| formula | symmetry | system | theory | remark | result |
|---|---|---|---|---|---|
| amorphous indium-zinc oxide (2:1 In:Zn) | - | In atom (neighbours O at 2.04, 2.05, 2.15, 2.31 and 2.34 Å; nearest metal In at 3.32 Å; 2.58 Å from the defect) at interstitial H (charge +1; as a hydroxyl; nearest metals In at 2.6 Å, In at 2.7 Å, In at 2.8 Å, In at 2.9 Å and In at 3.0 Å) | r2SCAN | such values missed their lab check, which had only other elements; a learned potential made the glass; the sign means little, as η is near 1 | nuclear quadrupole interaction constant C_Q(¹¹⁵In) -398 MHz; EFG tensor asymmetry 0.98 |
| an O vacancy near the interface of GeO2 on Ge(110) | - | 0.3 Å into the amorphous GeO2 from interface 1, at a site bonded to 2 Ge | HISS | one site in one model; the carrier is trapped on other atoms nearby; a charge may be bound only by the small cell; the same calculation in HSE06 missed its lab check | effective Hubbard correlation energy U of the defect at charge -1 -3.27 eV |
| one Zr_N substitutional defect at 0.8 Å depth under the ε-TaN(10-11) surface with N termination | - | optimized geometry has Zr off its nominal site | rev-vdW-DF2 | - | perpendicular height of zirconium measured from the outermost atoms of the clean surface 0.92 Å; off-site displacement of Zr 1.87 Å; closest zirconium–nitrogen contact distance 2.09 Å; closest zirconium–tantalum contact distance 2.84 Å; Zr Bader charge 0.78 e; maximum relaxation distance of any host atom 0.22 Å |
| wet-etch step in which aqueous F⁻ breaks the Si-O bond of the SiO2 cluster model Si(OH)2F-OSiH3 | - | 1 M etchant, 2 more waters treated explicitly, associative channel | r²SCAN-D4/SMD//B3LYP-D4 | this method missed its lab check | largest free energy barrier at 25 °C measured from the reactants or any preceding minimum 45.6 kJ mol⁻¹; decadic logarithm of the Eyring–Polanyi rate per bond in s⁻¹ at 25 °C with etchant at 1 mol dm⁻³ 4.8 |
| CH3N(CH2)CH2CH2N* → CH2N(CH2)CH2CH2N* + H* on Co/Si-terminated CoSi2(110) | - | - | r²SCAN+rVV10//rev-vdW-DF2 | the same calculation in rev-vdW-DF2 missed its lab check | intrinsic activation energy of the surface step, from the adsorbed reactant 1.08 eV |
| β-Si3N4 | - | point defect Nb_Si, charge 0, spin 1/2, about Cs symmetry, nucleus: Si with 4 N at 1.69 to 1.74 Å, 3.03 Å from the atom with the most spin, mean of 2 alike | HSE06 | the isotropic part lacks core polarization | ²⁹Si HFC A_xx (principal value of smallest magnitude) -31.4 MHz; ²⁹Si principal hyperfine coupling constant (intermediate in magnitude) -31.8 MHz; silicon-29 hyperfine interaction along the principal axis of strongest coupling -38.4 MHz |
| amorphous indium-zinc oxide (1:1 In:Zn) | - | Zn atom (with a share of the trapped electrons; neighbours O at 1.95, 1.98 and 2.06 Å; nearest metal In at 2.75 Å; 2.77 Å from the defect) at interstitial H (charge -1; as a hydroxyl; nearest metals Zn at 2.4 Å, Zn at 2.5 Å, Zn at 2.8 Å, Zn at 2.8 Å and Zn at 2.8 Å) | LAK on r²SCAN geometries | such values missed their lab check; a learned potential made the glass; it may ionize in a larger cell; metals trap two of the electrons, and in HSE06 such forms are almost never as stable as charge +1 | zinc-67 quadrupolar coupling C_Q 29.4 MHz; EFG tensor asymmetry 0.14 |
| m-HfO2 | - | F_O–Sr_Hf complex, charge 0, spin 1/2, on the O site with 3 Hf at a mean 2.08 Å, about C1 symmetry, nucleus: Hf with 7 O at 1.97 to 2.32 Å, 2.1 Å from the atom with the most spin | DD-PBE0 on HSE06 geometries | this charge is never the stable one | atomic spin population (Voronoi partitioning) -0.012 electrons |
| transition state in the aqueous cleavage of the Si-H bond of SiH-H on an edge of a ten-atom cage cut from silicon and capped with H, as on a (100) face (a cluster model of silicon) by F⁻ with NH4⁺ | - | 3 further explicit waters, etchant at 1 mol/L, its parts already together, direct path with no adduct; at this point: Si-F forms, Si-H breaks and H transfer | B3LYP-D4/C-PCM | - | Si–H_LG distance (LG: leaving group) 1.915 Å; imaginary frequency (absolute value) 410 1/cm; incipient Si–F bond length 1.741 Å; angle of the bond being formed to the leaving-group bond 179 deg |
| one phosphorus atom on suspended defect-free monolayer 1H-MoS2 | - | - | transition-state theory on r²SCAN+rVV10 | not checked against measurements; the atom probably desorbs more easily than it passes; rough, by a factor of ten or more; no tunnelling | lg(k_cross/s⁻¹) for the barrier through the sheet (from the landing site, 25 °C) -41.9; log10(A / s⁻¹) for passage through the sheet from the landing site at 25 °C 11.4; lg(k_cross/s⁻¹) for the barrier through the sheet (from the landing site, 400 °C) -12.1; log10(A / s⁻¹) for passage through the sheet from the landing site at 400 °C 11.5 |
| fluorite CaF2 | - | O_F–O_F complex, lowest-energy configuration for each charge state | r2SCAN | not checked against measurements | relaxation volume (charge state +1, electron reservoir at the VBM) 7.3 Å³; relaxation volume for q = +1, E_F at the CBM 18.0 Å³ |
| initially bare Al(100), after adsorbing 3.1 Br per nm² | - | reaction 1/2 Br2(g) → Br(surface), 1.27 nm² cell | RPBE//r²SCAN+rVV10 | r2SCAN+rVV10 missed its lab check; a rebuilt layer, which a real surface needn't reach | mean reaction energy between zero coverage and this coverage -1.61 eV; mean reaction energy between 0.8 nm⁻² and this coverage -1.67 eV |
| zinc-blende ZnSe | - | point defect K_i | DD-RSH-CAM + a hydrogenic model with r²SCAN's band mass | a lower state may be missing; this method missed its lab check | transition level ε(+/0) measured from the VBM 3.06 eV; transition level ε(+/0) measured down from the CBM 0.02 eV |
| Mo | Im-3m, #229 | interstitial-interstitial B–N complex, supercell of 108 sites, d(B–N) = 2.86 Å, 2 host neighbors in common, CN(B–Mo) = 6, CN(N–Mo) = 6 | RPBE on rescaled r²SCAN geometries | not checked against measurements; the interaction reaches far, so further shells and periodic images may matter | E_b (positive if bound) 0.351 eV |
| hexagonal La2O3 | P-3m1 | Sr on La's site next to a vacancy of O, charge +1, on the O site with 4 La at 2.37 to 2.45 Å, atom: O with 6 La at 2.51 to 2.83 Å, 5.0 Å from the defect | r2SCAN | - | O Bader charge q (ground state) -1.42 e; O Bader charge variation ΔQ with respect to the perfect lattice 0.02 e |
| amorphous indium-gallium oxide (3:1 In:Ga) | - | O atom (bonded to 2 In and 2 Ga at 1.84 to 2.31 Å), quenched, defect-free, sample ID 6 | HSE06 on r²SCAN geometries | such values missed their lab check; a learned potential made the glass | C_Q(¹⁷O) -2.21 MHz |
| rutile GeO2 | P42/mnm, #136 | point defect Ir_Ge, charge 0, spin 1/2, about D2h symmetry, nucleus: O with 3 Ge at 1.86 to 1.92 Å, 3.47 Å from the atom with the most spin, mean of 4 alike | r²SCAN on HSE06 geometries | in a test radical the isotropic part was over 25% off the all-electron value | isotropic hyperfine parameter a for ¹⁷O 0.87 MHz; ¹⁷O anisotropic hfi parameter (A∥ − a)/2 0.31 MHz |
| gaseous LaCp2Br⁻ | - | doublet, anion of: bromobis(cyclopentadienyl)lanthanum | ωB97X-D3(BJ) | - | zero-point energy 4.556 eV |
| zinc-blende GaP | - | V_P–H_i complex, charge 0, C2v symmetry, local vibrational mode: the 2nd highest of 3, a bend or wag of H across its bonds to Ga and Ga | r2SCAN | the cell may be too small; may depend on the cell's size and k-points | harmonic wavenumber ν̃ 769 1/cm; harmonic wavenumber with deuterium substituted for the hydrogen atom of the defect 547 1/cm |
| amorphous In-Ga-Zn-O (In:Ga:Zn = 1:4:1) | - | Ga atom (bonded to 4 O; 3.12 Å from the defect) at an O vacancy holding one H (charge -1; as H on metal; the missing O was bonded to 1 In and 3 Ga; nearest metals Ga at 1.8 Å, Ga at 2.0 Å, In at 2.5 Å, Ga at 2.5 Å and Ga at 3.1 Å) | LAK on r²SCAN geometries | such values missed their lab check; a learned potential made the glass; metals trap two of the electrons, and in HSE06 such forms are almost never as stable as charge +1 | NQCC C_Q for Ga-71 15.9 MHz |
| low-cristobalite SiO2(101) (single-silanol coverage: 4.9 nm⁻²) | - | band of the bend of OH bonded to Si (the lower in wavenumber of 2 such; 3 modes per cell) at the reacting site after the step In-O-H* + HfCl4 → In-O-HfCl3* + HCl (earlier: InMe3 binds at O-H and loses Me as CH4, then H2O replaces the grafted group's Me with OH, releasing CH4 (twice)), A_cell = 1.6 nm² | r²SCAN+rVV10 | the product may have lower forms | participation of the named motion in the band 58 % |
| zinc-blende AlAs | - | point defect Ti_Al, net magnetization 1 μB (q = 0), 2 μB (q = -1) | r2SCAN | - | mass-weighted displacement ΔQ between charge states 0 and -1 1.07 amu^½ Å; max. atomic displacement, 0/-1 0.04 Å |
| zinc-blende ZnS(110), with one H2S for each top Zn, a third of them split into SH and H | - | band of the less bonded S-H stretch of hydrogen-bonded SH2 bonded to Zn (the higher in wavenumber of 2 such; one mode per cell) at the reacting site after the step S-H* + SiMe3(NMe2) → S-SiMe3* + HNMe2, 1.2 nm² cell | rev-vdW-DF2 | not checked against measurements; the product may have lower forms | I_IR per cell (E ⊥ surface) 7.2 km/mol |
| Ta(110) (clean surface) | - | P atom (bonded to 4 Ta of the surface) of reacted PH3 (split into P (on Ta) and 3 × H (on Ta)), adsorbate coverage of 0.81 per nm² | RPBE ΔSCF on r²SCAN+rVV10 geometries | its lab check passed, but had no case like this; other products may be lower | E_B(P 2p3/2) (E_F = 0, calibrated to one experimental line) 127.70 eV |